Computed values

Calculations on an O atom (bonded to 2 In and 1 Ga; 2.85 Å from the defect) at interstitial H (charge -1; as H on metal; nearest metals Zn at 1.6 Å, Zn at 1.7 Å, In at 2.3 Å, Ga at 3.3 Å and Zn at 3.5 Å) in low-density amorphous InGaZnO4 (5.53 g/cm³) with r2SCAN (remark: such values missed their lab check; a learned potential made the glass; usually not the lowest form at this charge) yield a ¹⁷O quadrupolar coupling constant C_Q of 5.45 MHz and an asymmetry parameter η of the electric field gradient tensor of 0.41.